{"formula": "OH-terminated amorphous Al2O3 (7.2 OH nm⁻²)", "case": "surface Al atom (bonded to 4 O, and to N of the adsorbate; 1.7 Å below the adsorbate-free surface's top heavy atom) beside intact adsorbed Al(NMe2)3, coverage 0.90 per nm²", "xc": "HSE06 ΔSCF on r2SCAN+rVV10 geometries", "remark": "its lab check passed, but had no case like this; one small patch, and a learned potential made the glass; the surface is metastable, as it has a lower form; at best metastable, as a reacted form is lower; a bond of the surface opens", "Al 2p3/2 BE shift from the substrate signal [eV]": 0.25}